Cs<sub>2</sub>MoBr<sub>2</sub>F<sub>4</sub> (space group I4/mmm) was studied in r2SCAN+U+rVV10, where its in-plane (ab) hole effective mass equals 4.3 mₑ and its hole effective mass along c equals 2.7 mₑ.
Within r2SCAN+rVV10, Cs2LiInCl6 (space group R-3m) is found to have an in-plane (ab) hole effective mass of 3.1 mₑ and a hole effective mass along c of 7.9 mₑ.